r²SCAN+rVV10 gives Si2Cl6 adsorbed on bare MgO(100) (coverage 0.71 per nm², intact) (remark: a bond of the surface opens) a shortest Cl-Mg bond length between adsorbate and surface of 2.55 angstrom, a shortest Si-O bond length between adsorbate and surface of 1.65 angstrom, a largest change in Si-Cl bond length on adsorption of 0.234 angstrom and a largest Si-Si bond length change, adsorbed minus free molecule of 0.073 angstrom.